Crystal  Symmetry  System  experimental value  Theory  Remark  Result
LaGeO2N  C2/c  -  -  r2SCAN+rVV10  -  stabilisation energy of the self-trapped hole relative to the delocalised hole 0.48 eV; position of the hole polaron level relative to the valence band edge 1.24 eV
orthorhombic lutetium tungstate  -  -  -  r2SCAN meta-GGA  -  shear modulus G 20 GPa; Young's modulus 51 GPa
Zn3BeAl8O16  P-4m2  -  -  r2SCAN meta-GGA  -  shear modulus G 116 GPa; Young's modulus 296 GPa
PaOs2Si2  I4/mmm  -  -  r2SCAN meta-GGA  the magnetic order is undecided  maximum local magnetic moment 0.18 Bohr magnetons; saturation magnetization 0.03 T; modulus of the electron spin polarization P(EF) 18 %; energy by which FM order is favored over the best competing order 1 meV per magnetic atom
Be2B2O5  C2  -  -  HSE06 hybrid DFT  -  cell volume per atom 6.8 Å3/atom
WMo2C3  P4/mmm  -  -  r2SCAN meta-GGA  -  cell volume per atom 12.3 Å3/atom
Pd9Zn3B  P21/c  -  -  r2SCAN meta-GGA  -  cell volume per atom 14.2 Å3/atom
HfTa2C3  P63mc  -  -  r2SCAN meta-GGA  -  enthalpy of formation -0.85 eV/atom
sodium hexafluoroscandate (Na3ScF6)  Ia-3  -  -  r2SCAN+rVV10  -  total magnetic moment per atom 0.00 μB/atom
CaCoSi  Pnma  -  -  r2SCAN meta-GGA  -  shear modulus G 49 GPa; Young's modulus 121 GPa
MgTi2O3  R-3m  -  -  r2SCAN meta-GGA  -  total magnetic moment per atom 0.00 μB/atom
Sr3Sc2O5Te  P4/mmm  start: r²SCAN  -  G0W0 from r2SCAN  -  lowest direct QP gap from one-shot GW starting from r2SCAN 4.31 eV; energy difference between the lowest direct and fundamental quasiparticle gaps (G₀W₀, r²SCAN starting point) 0.20 eV
Hf4Nb2Pt6In4SnSb  C2  -  -  r2SCAN meta-GGA  -  cell volume per atom 21.0 Å3/atom
BiCdO2I  P4mm  -  -  r2SCAN+D4  -  theoretical density 6.97 g cm⁻³; energy relative to the most stable decomposition products 35 meV per atom
Cu2WTe4  Pban  -  -  r2SCAN+rVV10  -  total magnetic moment per atom 0.00 μB/atom
Ba2(SO4)2·H2O  P3121  carriers: electrons  -  HSE06 hybrid DFT  -  HSE06 minimum same-k energy spacing from the lowest conduction band to the next near the conduction band minimum (up to 5 eV) 0.48 eV
GaSnSbO6  P42nm  -  -  r2SCAN meta-GGA  -  theoretical density 6.70 g cm⁻³; energy relative to the most stable decomposition products -6 meV per atom; atomisation energy per atom 4.68 eV/atom
Hg4Ti6Ta4O25  P-1  (100) surface  -  r2SCAN+U  -  specific surface energy 0.50 J/m^2
ScCo2As  Fm-3m  compare: mixture  -  PBEsol against the same mixture relaxed again  -  ΔE vs. competing-phase mixture (PBEsol) 258 meV per atom
KTa30W4Sb4  P4/mmm  -  -  r2SCAN+rVV10  -  theoretical electronic band gap 0.00 eV
AlSi3C3NF  P-3m1  -  -  G0W0 from r2SCAN  -  theoretical Eg^QP (G₀W₀) 2.35 eV
YCuO2  I41/amd  -  YCuO2 (phase not stated): optical gap 3.5 eV  r2SCAN+U  -  theoretical electronic band gap 2.45 eV
La6Cu5Sb8  I-4  -  -  GGA-PBEsol  -  cell volume per atom 24.1 Å3/atom
KCu3Ge4Si3S12  P-43n  -  -  r2SCAN+rVV10  -  bulk modulus 41 GPa